crystal  symmetry  functional  remark  result
Rh4ZnGa3  R-3m  r2SCAN  -  elastic modulus c11 340 GPa; elastic modulus c12 150 GPa; elastic modulus c13 144 GPa; elastic modulus c33 344 GPa; elastic modulus c44 91.7 GPa; elastic modulus c14 -5.4 GPa
La3CrAl3Ge2  P-62m  r2SCAN  -  shear modulus 50.3 GPa; elastic modulus 122 GPa; Poisson's ratio σ 0.21; ρ_calc 5.60 g/cc; bulk modulus B 69.3 GPa; universal elastic anisotropy (AU) 0.65
La2PdGa4Al3  P-4m2  r2SCAN  -  density of states at the Fermi level 0.34 per eV per atom
Ca2Zn2In  C2/m  r2SCAN  -  density of states at the Fermi level 0.57 per eV per atom
Mn2CrGe  F-43m  r2SCAN  -  reflectivity at 450 nm 38 %; reflectivity at 550 nm 41 %; reflectivity at 633 nm 43 %; reflectivity at 650 nm 45 %
Rb3La2InO6  C2/m  r2SCAN + SOC  -  valence-band spin-splitting energy 0.00 meV; valence-band spin-splitting coefficient α 0.00 eV Å; CB spin splitting 0.00 meV; coefficient α of the linear-in-k spin splitting in the conduction band 0.00 eV Å
Na2BaCaCl6  R3  r2SCAN+rVV10  -  Ba-site Vzz 6.07 ×10²¹ V/m²; asymmetry parameter η of the Ba EFG tensor 0.00; absolute value of eQV_zz/h at the barium nucleus 34.7 MHz; highest nuclear quadrupole resonance frequency of barium 17.3 MHz; Ca-site Vzz 0.30 ×10²¹ V/m²; asymmetry parameter η of the Ca EFG tensor 0.00
Ca2MgAg  P4/mmm  r2SCAN  -  mean atomic volume 28.0 Å³ per atom
V2CoNi6  Fmmm  r2SCAN  -  partial DOS of V 3d states at EF per eV and V atom 0.90; partial DOS of Co 3d states at EF per eV and Co atom 0.74; partial DOS of Ni 3d states at EF per eV and Ni atom 0.60
Ti3Ta  Imm2  r2SCAN  metallic, and in good metals electrons carry most of the heat  K/G 3.24; longitudinal wave speed cL 4.84 km/s; transverse acoustic velocity 2.26 km/s; mean sound speed 2.55 km/s; θD 292 K; minimum lattice contribution to the thermal conductivity 0.77 W/(m K)
Mn2Cu3Sb4  P63/mmc  r2SCAN  -  average Bader volume of Mn 11.8 Å³; average Bader volume of Cu 14.0 Å³; average Bader volume of Sb 25.6 Å³
La3Si6N11  P4bm  GW (G0W0 from r2SCAN)  -  QP renormalization factor Z_VBM 0.78; quasiparticle residue at the bottom of the conduction band 0.81